Computed values

compound  symmetry  method  result
KLaZr2O6  C2/m  SevenNet-l3i5+D3(BJ) (machine-learned potential)  G$_H$ 31.24 GPa; Young's modulus (Voigt–Reuss–Hill average) 81.63 GPa; ν$_{VRH}$ 0.306; polycrystalline longitudinal sound velocity 5.300 km s⁻¹; polycrystalline transverse sound velocity 2.799 km s⁻¹; Θ$_D$ (elastic) 349.1 K
Al7N5P2  I-4m2  PET-MAD-S 1.6 (machine-learned potential)  G$_H$ 85.85 GPa; Young's modulus (Voigt–Reuss–Hill average) 217.7 GPa; elastic modulus C$_{11}$ 263.2 GPa; elastic modulus C$_{12}$ 76.64 GPa; elastic modulus C$_{13}$ 126.2 GPa; elastic modulus C$_{33}$ 222.5 GPa
ScHfNi$_4$Al$_2$  P$\bar{6}$m2, #187  SevenNet-l3i5 (machine-learned potential)  G$_H$ 49.14 GPa; Young's modulus (Voigt–Reuss–Hill average) 132.9 GPa; elastic modulus C$_{11}$ 220.5 GPa; elastic modulus C$_{12}$ 124.6 GPa; elastic modulus C$_{13}$ 109.9 GPa; elastic modulus C$_{33}$ 218.5 GPa
Zr$_2$Ta$_2$CN$_3$  Imm2, #44  SevenNet-l3i5 (machine-learned potential)  G$_H$ 96.89 GPa; Young's modulus (Voigt–Reuss–Hill average) 252.7 GPa; ν$_{VRH}$ 0.304; polycrystalline longitudinal sound velocity 5.809 km s⁻¹; polycrystalline transverse sound velocity 3.083 km s⁻¹; Θ$_D$ (elastic) 445.8 K
Ba$_2$AlAgO$_4$  P4/mmm, #123  DFT (r2SCAN)  G$_H$ 43.55 GPa; Young's modulus (Voigt–Reuss–Hill average) 114.4 GPa; elastic modulus C$_{11}$ 156.5 GPa; elastic modulus C$_{12}$ 86.32 GPa; elastic modulus C$_{13}$ 68.45 GPa
Ta$_4$VB$_6$  Cmmm, #65  PET-MAD-S 1.6 (machine-learned potential)  G$_H$ 203.8 GPa; Young's modulus (Voigt–Reuss–Hill average) 479.6 GPa; ν$_{VRH}$ 0.177; polycrystalline longitudinal sound velocity 6.503 km s⁻¹; polycrystalline transverse sound velocity 4.074 km s⁻¹; Θ$_D$ (elastic) 613.5 K
ScZrP$_2$  R$\bar{3}$m, #166  MACE-MPA-0 (machine-learned potential)  G$_H$ 82.32 GPa; Young's modulus (Voigt–Reuss–Hill average) 197.3 GPa; elastic modulus C$_{11}$ 216.0 GPa; elastic modulus C$_{12}$ 44.25 GPa; elastic modulus C$_{13}$ 67.83 GPa; elastic modulus C$_{33}$ 189.8 GPa
Cs$_3$TeO$_4$F  I4/mcm, #140  SevenNet-0 (machine-learned potential)  G$_H$ 9.88 GPa; Young's modulus (Voigt–Reuss–Hill average) 25.09 GPa; elastic modulus C$_{11}$ 28.51 GPa; elastic modulus C$_{12}$ 10.61 GPa; elastic modulus C$_{13}$ 13.86 GPa; elastic modulus C$_{33}$ 30.05 GPa
Sc2RuAu  Pm-3m  PET-OMAD-S (machine-learned potential)  G$_H$ 48.49 GPa; Young's modulus (Voigt–Reuss–Hill average) 129.1 GPa; frequency of the highest optical mode at Γ in the computed cell 306.2 cm⁻¹; energy relative to the ordered Fm$\bar{3}$m structure -54.43 meV/atom; ν$_{VRH}$ 0.331; polycrystalline longitudinal sound velocity 4.532 km s⁻¹
zinc germanium diarsenide  P$\bar{4}$m2, #115  PET-OMat-S (machine-learned potential)  G$_H$ 33.51 GPa; Young's modulus (Voigt–Reuss–Hill average) 84.42 GPa; elastic modulus C$_{11}$ 107.5 GPa; elastic modulus C$_{12}$ 26.68 GPa; elastic modulus C$_{13}$ 43.86 GPa; elastic modulus C$_{33}$ 83.49 GPa
cadmium selenate  Cmcm, #63  DFT (PBEsol)  G$_H$ 22.83 GPa; Young's modulus (Voigt–Reuss–Hill average) 59.62 GPa; ν$_{VRH}$ 0.306; polycrystalline longitudinal sound velocity 4.068 km s⁻¹; polycrystalline transverse sound velocity 2.152 km s⁻¹
Au$_5$Cd$_4$  I4/mmm, #139  PET-MAD-S 1.6 (machine-learned potential)  G$_H$ 11.31 GPa; Young's modulus (Voigt–Reuss–Hill average) 32.61 GPa; elastic modulus C$_{11}$ 107.3 GPa; elastic modulus C$_{12}$ 86.86 GPa; elastic modulus C$_{13}$ 84.16 GPa; elastic modulus C$_{33}$ 112.3 GPa